Cs$_2$Na$_3$H$_5$ [C2/m, No. 12]
functional: PBEsol
formation energy: -0.19 eV per atom

Hf$_2$MnRh [P4/mmm, No. 123], uniaxial [110] strain of +1.6%
functional: MN15-L
remark: doubtful
mean Fermi velocity: 4.300 10⁵ m/s

SiSbSe3 [R-3]
functional: r2SCAN+D3(BJ)
remark: without LO-TO splitting
highest zone-center phonon frequency: 545 cm⁻¹

CdZnS$_2$ [Pmn2$_1$, No. 31]
functional: HSE06
calculated band gap: 2.59 eV

Ag2InGaTeSe3 [P1]
functional: r²SCAN
volume: 27.9 Å³ per atom

KAg$_3$ZrSe$_4$ [P$\bar{4}$3m, No. 215]
functional: r2SCAN+D3(BJ)-ATM
formation energy: -0.83 eV per atom

A15 Mo3Sn [Pm-3n], -0.8% biaxial strain in the (110) plane
functional: PET-MAD-S 1.6 (machine-learned potential)
remark: without LO-TO splitting
highest zone-center phonon frequency: 242 cm⁻¹

Pb$_2$HgSe$_2$Te [P$\bar{3}$m1, No. 164]
functional: r²SCAN
density: 8.586 g/cm³
mean distance to the nearest neighbour: 3.032 Å
lattice constant a: 4.366 Å
lattice constant c: 10.55 Å
mean distance from the Hg site to its 6 nearest neighbours: 2.946 Å